{"formula": "BN", "sg": "F-43m", "case": "F on N's site, charge +2", "xc": "HSE", "d(F–B) for the 4 closest B atoms [angstrom]": 1.80, "spring constant along the F–B axis for each of the 4 nearest B atoms [eV/Å²]": -5.4}